Calculated properties

When LiCoH3 (space group Pm-3m) is calculated with DFT (r2SCAN), the density is 3.42 g/cm3, the atomisation energy per atom is 2.90 eV/atom and the N(E_F) is 0.06 per eV per atom.